{"formula": "CaYSeS", "sg": "No. 160", "xc": "SevenNet-0 (machine-learned potential)", "remark": "without LO-TO splitting", "top zone-centre optical mode [cm-1]": 235}
{"formula": "tetragonal CHN", "sg": "I4mm", "xc": "HSE06+D3", "remark": "without LO-TO splitting", "top zone-centre optical mode [cm-1]": 3207}
{"formula": "Mg2Cu2BiSb", "sg": "No. 115", "xc": "SevenNet-0 (machine-learned potential)", "remark": "without LO-TO splitting", "top zone-centre optical mode [cm-1]": 211}
{"formula": "LiGeBiTe3", "sg": "No. 156", "xc": "DFT-LDA", "remark": "without LO-TO splitting", "top zone-centre optical mode [cm-1]": 226}